DFT results

- (11-20)-oriented C2 W1 Zr1 surface [P-6m2, No. 187], thickness t = 9.1 Å: optB88-vdW density of states N(E) averaged over approximately EF ± 0.2 eV 0.619 states/eV per atom
- (001)-oriented platinum disulphide surface [Pnnm, No. 58], thickness t = 5.5 Å: revPBE density of states N(E) averaged over approximately EF ± 0.2 eV 0.672 states/eV per atom